{"compound": "1T-HfS2", "space_group": "P-3m1", "system": "Lu substituting for Hf, under +3% of biaxial strain in the (0001) plane, 1 in 9", "method": "LDA", "remark": "doubtful", "total spin magnetic moment of the cell [Bohr magnetons]": 0.006, "maximum local spin moment [Bohr magnetons]": 0.000}